Computed values

Compound  Space group  Case  Theory  Average P–P bond length over 2 bonds to the defect P in a 64-site supercell with one k-point [Å]
zinc-blende indium monophosphide  F-43m, No. 216  P<sub>i</sub>, Cs geometry, charge q = +1  PBEsol at r2SCAN's lattice  2.234